Sr2ZnO2I2 (C2/m)
functional: DFT-PBEsol
incompressibility: 36 GPa

tetragonal Ti2VAu (P4_2/mmc)
functional: PET-MAD-S 1.6 (machine-learned potential)
incompressibility: 146 GPa

Sn4PbGeS2Te4 (Cm)
functional: DFT-r2SCAN
incompressibility: 28 GPa

trigonal TlCdRhCl6 (P312)
functional: HISS+SOC
incompressibility: 21 GPa

rhombohedral ZrSn2Te6 (R-3)
functional: DFT (LDA)
incompressibility: 41 GPa

tetragonal Hf2IrAg (P4/mmm)
functional: DFT-HSE06
incompressibility: 173 GPa

rhombohedral Zn2HfTiO6 (R3)
functional: SevenNet-l3i5+D3(BJ) (machine-learned potential)
incompressibility: 189 GPa

Na2PdS2 (Cmc21)
functional: DFT-PBEsol
incompressibility: 42 GPa

monoclinic CsRbAu2Cl2F4 (Cm)
functional: PET-MAD-S 1.6 (machine-learned potential)
incompressibility: 14 GPa

tetragonal Zr3W2 (I4/mmm)
functional: PET-OMat-S (machine-learned potential)
incompressibility: 112 GPa

orthorhombic Li2GeSe3 (Imm2)
functional: PET-MAD-S 1.6 (machine-learned potential)
incompressibility: 31 GPa

orthorhombic MnCuPtAu (Pmmm)
functional: DFT-PBEsol
incompressibility: 184 GPa